Formula & Space group & Case & Functional & Remark & Result & expt. \\
\hline
TiWSi4 & F222 & (110) surface, 6.0 Å film & DFT-PBE & - & computed E$_g$ 0.00 eV & - \\
orthorhombic MnP & Pnma & (001) surface, 11.7 Å film & DFT (LDA) & - & work function Φ 5.03 eV & - \\
trigonal Al2 Ca1 Si2 & P$\bar{3}$m1 & Ga$_\text{Al}$, dopant: Ga, 25% & RPBE & - & density of electronic states g(E) within roughly 0.4 eV on either side of the Fermi level 0.146 states/eV per atom & - \\
PtIr & R-3m & - & DFT-PBE & doubtful: it includes the strain energy of another functional's geometry & heat of formation 0.11 eV/atom & - \\
α-quartz SiO2 & P3121 & (0001) surface, 7.4 Å film & rigid-ion Morse (force field) & - & surface energy 2.56 J m-2 & SiO2 (quartz, P3121): mean surface energy 0.78 J/m² (powder) \\
trigonal Ag2 Li1(0001) surface & P$\bar{3}$m1 & slab thickness = 6.8 Å & PBE+D3 & - & density of electronic states g(E) within roughly 0.2 eV on either side of the Fermi level 0.313 states/eV per atom & - \\
tetragonal dinickel boride(101) surface & I4/mcm & slab thickness = 4.8 Å & vdW-DF2 & doubtful & density of electronic states g(E) within roughly 0.2 eV on either side of the Fermi level 0.503 states/eV per atom & - \\
VCo2Al & Fm-3m & (110) surface, 4.0 Å film & PET-OMat-S (machine-learned potential) & - & surface energy 2.14 J m-2 & - \\
orthorhombic Cu2 O3 Sr1 & Cmmm & - & DFT (LDA) & - & density of electronic states g(E) within roughly 0.2 eV on either side of the Fermi level 0.311 states/eV per atom & - \\
orthorhombic Ga1 In1 S2 & Pmn2$_1$ & neutral V$_\text{S}$ (next to 1 Ga and 2 In), pure-element reservoirs, 32-atom supercell & DFT (LDA) & doubtful: it includes the strain energy of another functional's geometry & defect formation energy 2.57 eV & - \\
trigonal Mo1 S2 Se2 W1 & P3m1 & neutral S$_\text{Mo}$, 24-atom simulation cell & PBE+D3(BJ) & - & average nearest-neighbor outward relaxation at the defect site 0.084 angstrom; largest displacement of a host atom 0.133 angstrom & - \\
tetragonal Al1 B1 In2 N4 & I$\bar{4}$ & Zn$_\text{In}$ (site 2 of 2), 1 of 10 replaced & DFT-r2SCAN & - & maximum site-projected spin moment 0.106 μ_B & - \\
Cr2Tl & I4/mmm & - & DFT-PBEsol & - & lattice constant a 3.033 angstrom; c-axis lattice parameter 9.548 angstrom & - \\
iridarsenite (iridium diarsenide) & P2$_1$/c & (001)-oriented surface, slab thickness = 11.4 Å & DFT-PBEsol & - & nearest-neighbor distance averaged over all atoms 2.397 angstrom; slab thickness between the outermost nuclei 9.386 angstrom; minimum nearest-neighbour distance 2.355 angstrom & - \\
monoclinic Hf1 Si4 Ti1 & Pm & - & r2SCAN+rVV10 & - & computed E$_g$ 0.00 eV & - \\
hexagonal Ga2 Se1 Te1 & P6$_3$mc & 2D slab, 2-layer-thick film & HSE06@PBE & doubtful & E$_{vac}$ − E$_{CBM}$ 3.54 eV & - \\